Calculated properties

Mn3In2Cl8 in C2/m, (110) surface
functional: DFT (r2SCAN)
γ_surf: 0.15 J/m²

PdSnS in #198
functional: full matrix elements in PBEsol, on HSE06's bands
remark: not converged
hole mobility calculated with full matrix elements: 310 cm2/V·s

Ca₄MgSn₃ in #140
functional: r²SCAN+rVV10
volume per atom: 28.2 Å³ per atom

Mg₂CdZn₂Te₅ in #119
functional: r²SCAN, of the electrons alone, at long wavelengths
birefringence: 0.039
RI: 2.544

Pr3O4Br in Cmcm
functional: DFT (r2SCAN)
volume per atom: 20.2 Å³ per atom

MgAl₂Se₄ in #166
functional: hybrid DFT (HSE06)
theoretical smallest direct gap: 2.09 eV

Er₅Ni₃Al₃Ge₄(151) slab in #59, spin polarization neglected
functional: DFT (r2SCAN)
WF: 3.91 eV

Sr₆YAl(BO₃)₆(145̄0) slab in #148
functional: DFT (r2SCAN)
γ_surf: 1.16 J/m²

Ba₃Lu₄O₉ in #146
functional: DFT (r2SCAN)
hydrostatic piezoelectric coefficient dh: 2.7 pC/N
minimum principal piezoelectric strain coefficient for a field along the polar axis: 0.2 pC/N
maximum shear piezoelectric coefficient: 4.6 pC/N
highest piezoelectric coupling k² for thickness-shear vibration: 0.6 %

NiGeO₃ in #148
functional: hybrid DFT (HSE06)
remark: without scattering by spins
a-axis lattice thermal conductivity at 300 K (BTE, HSE06): 17.63 W/(m K)
HSE06-BTE κl ∥ b at 300 K: 17.63 W/(m K)
HSE06 κph(300 K) along the crystallographic c axis from the Peierls–Boltzmann equation: 15.58 W/(m K)
isotropic average of κl at 300 K in the absence of isotopic disorder (HSE06 Boltzmann transport calculation): 17.32 W/(m K)
highest principal lattice thermal conductivity at 300 K from the Peierls–Boltzmann equation with the HSE06 hybrid functional: 17.63 W/(m K)

KHgCl₃ in #62
functional: r²SCAN+rVV10
volume per atom: 29.5 Å³ per atom

Sr₂Si₅N₈(101) slab in #31
functional: DFT (r2SCAN)
remark: may be polar
γ_surf: 2.00 J/m²